Calculated properties

At the DFT (PBEsol) level, Au₂CdZn₃AlGaS₈ (space group P1, #1) (remark: without LO-TO splitting) shows a highest phonon wavenumber at q = 0 (without LO–TO splitting) of 433 1/cm.
According to PET-OMAD-S (machine-learned potential), Sn₂Si₃Ge₅ (space group R3m, #160) (strained +2.25% in shear between [0001] and [1-100]) has a minimum optical phonon frequency ω_min at the Γ point (imaginary modes negative) of 31.46 1/cm.
According to PET-OMAD-S (machine-learned potential), MgTaPd₆ (space group P4/mmm, #123) (remark: without LO-TO splitting) has a highest phonon wavenumber at q = 0 (without LO–TO splitting) of 252 1/cm.
At the SOGGA11 level, Ti₄Ta₄CrMo (space group P-1, #2) shows a density of states within about 0.2 eV of the Fermi energy of 1.352 states/eV per atom.